Task: estimate the DFT-r2SCAN result for SrNiGe2O6 (space group C2/c).
Answer: net moment 0.0 μB per atom